Q: What does HISS give for the (001) surface of Fe2Pd5 (C2/c) (3.5 Å film)?
A: The net magnetic moment μ is 1.19 μ_B/atom.